Calculated properties

## decomposition of surface-bound MoCl5 to surface-bound MoCl4 and Cl on Mo(110) with 10.7 coadsorbed O atoms per nm², 1.12 nm² cell
RPBE//rev-vdW-DF2 results
remark: the layer has a lower arrangement that the search missed; the layer rearranges into a higher form than its reference, and a lower one may exist; the clean surface's value is doubtful; further bonds break past the saddle
E_TS(covered) − E_TS(clean), both relative to the gas phase: 4.47 eV

## reaction Ru(C6H6)(chd)* → Ru(C6H6)* + chd* on Ru(0001) precovered with 7.5 O per nm², 1.59 nm² cell, chd: 1,3-cyclohexadiene
rev-vdW-DF2 results
remark: this method missed its lab check on clean surfaces' barriers; the clean surface's value is doubtful; it binds differently on the clean surface
E_TS(covered) − E_TS(clean), both relative to the gas phase: 2.49 eV